A neutral missing Zn atom (v_Zn) (14-fold site) in tetragonal ordered Ru2ZnSn0.5Ge0.5 (P4/mmm) (32-atom supercell) was studied in DFT-r2SCAN, where its mean outward NN displacement Δr around the defect equals 0.005 angstrom and its largest atomic shift in the host crystal equals 0.076 angstrom.
A neutral missing As atom (v_As) (site 3 of 5) in rhombohedral GaAl6P2As5 (R3m) (42-atom supercell) was studied in DFT-r2SCAN, where its mean outward NN displacement Δr around the defect equals -0.251 angstrom and its largest atomic shift in the host crystal equals 0.503 angstrom.
Within DFT-HSE06, a neutral P-on-In antisite in In2Al2PAs3 (P-4m2) (32-atom cell) is found to have a mean outward NN displacement Δr around the defect of -0.087 angstrom and a largest atomic shift in the host crystal of 0.092 angstrom.
Within DFT-r2SCAN, a neutral missing Rh atom (v_Rh) (site 2 of 3) in tetragonal Sr2Rh4InAs3 (P-4m2) (30-atom supercell) is found to have a mean outward NN displacement Δr around the defect of -0.025 angstrom and a largest atomic shift in the host crystal of 0.136 angstrom.
Within DFT-r2SCAN, a neutral Cs-on-Rb antisite in CsRbPtC2 (P3m1) (30-atom cell) is found to have a mean outward NN displacement Δr around the defect of 0.056 angstrom and a largest atomic shift in the host crystal of 0.075 angstrom.
Within DFT-PBEsol, a neutral Mo vacancy in TaMoFe4 (F-43m) (24-atom cell) is found to have a mean outward NN displacement Δr around the defect of -0.030 angstrom and a largest atomic shift in the host crystal of 0.143 angstrom.
A neutral Hf-on-Ni antisite in Hf3TaNi2 (Fmm2) (36-atom cell) was studied in DFT-r2SCAN, where its mean outward NN displacement Δr around the defect equals 0.137 angstrom and its largest atomic shift in the host crystal equals 0.228 angstrom.
Within DFT-r2SCAN, a neutral missing Al atom (v_Al) in orthorhombic Ca5Zn2Al (Fmmm) (32-atom supercell) is found to have a mean outward NN displacement Δr around the defect of 0.029 angstrom and a largest atomic shift in the host crystal of 0.226 angstrom.
A neutral missing In atom (v_In) (site 2 of 2) in orthorhombic AgCuIn4 (Cccm) (36-atom supercell) was studied in DFT-r2SCAN, where its mean outward NN displacement Δr around the defect equals -0.057 angstrom and its largest atomic shift in the host crystal equals 0.488 angstrom.
A neutral Ru-on-Al antisite defect (Ru_Al) (13-fold site) in trigonal RuGa2Al6 (P31m) (27-atom supercell) was studied in DFT-r2SCAN, where its mean outward NN displacement Δr around the defect equals -0.077 angstrom and its largest atomic shift in the host crystal equals 0.245 angstrom.
A neutral missing Ir atom (v_Ir) (next to 9 Ir and 3 Zn) in hexagonal Ir3Zn (P-6m2) (36-atom supercell) was studied in DFT-r2SCAN, where its mean outward NN displacement Δr around the defect equals -0.032 angstrom and its largest atomic shift in the host crystal equals 0.067 angstrom.
Within DFT-r2SCAN, a neutral Sb-on-Ni antisite in InNiSb (F-43m) (24-atom cell) is found to have a mean outward NN displacement Δr around the defect of 0.225 angstrom and a largest atomic shift in the host crystal of 0.268 angstrom.
A neutral As vacancy in GaAl3As4 (I-42m) (32-atom cell) was studied in DFT-r2SCAN, where its mean outward NN displacement Δr around the defect equals -0.183 angstrom and its largest atomic shift in the host crystal equals 0.260 angstrom.
Within r2SCAN+D3(BJ), a neutral missing S atom (v_S) (site 2 of 6) in trigonal HfSn3S6Se2 (P3m1) (36-atom supercell) is found to have a mean outward NN displacement Δr around the defect of 0.068 angstrom and a largest atomic shift in the host crystal of 0.619 angstrom.
Within DFT-r2SCAN, a neutral In vacancy (3-fold site) in BaPtIn5 (P4/mmm) (28-atom cell) is found to have a mean outward NN displacement Δr around the defect of -0.375 angstrom and a largest atomic shift in the host crystal of 1.437 angstrom.
Within r2SCAN+D3(BJ), a neutral Se-on-S antisite defect (Se_S) in trigonal TaPtSSe3 (P3m1) (24-atom supercell) is found to have a mean outward NN displacement Δr around the defect of 0.165 angstrom and a largest atomic shift in the host crystal of 0.214 angstrom.